First-principles data

Calculations on a single In atom adsorbed at the B step edge (triangular microfacet) of Ru(0001) with GGA-PBEsol yield a nearest-neighbor Ru distance at the step foot of 2.78 Å, a QTAIM charge at the foot of the step of 0.33 e and a magnitude of the Hirshfeld-partitioned spin moment at the step foot of 0.00 μB.

Calculations on Y_Zr-H_i in ZrHfO4 (space group Pc) (net spin 0 μB at charge 0 and 1 μB at charge -1) with HSE06 hybrid DFT (remark: one charge is never the lowest (negative U); from an extrapolated curve; such barriers missed their lab check, and real ones can be far lower) yield a height of the crossing point above the initial-state minimum in the configuration coordinate diagram, electron capture at q = 0 of 0.16 eV and an electron capture barrier from Marcus theory (initial charge state 0) of 0.18 eV.